Simulation summary

[r2SCAN+rVV10] a-SiO2 surface with OH coverage of 4.1 nm⁻², etch step (*O)2SiF2 + H(g) → (*O)SiF2• + *OH (H• breaking the Si-O back bond, from the O side; once the site has reacted with 1 HF), at a site with one Si that starts bonded to F at 1.57, F at 1.58, O at 1.60 and O at 1.61 Å, whose 1.61 Å bond breaks, 1.45 nm² cell (remark: one patch of a glass that a learned potential made; one site of one small amorphous model; the surface is metastable, as it has a lower form): zero-point contribution to the activation barrier measured from the adsorbed reactant = 0.03 eV, ZPE correction to E_ads (before reaction) = 0.05 eV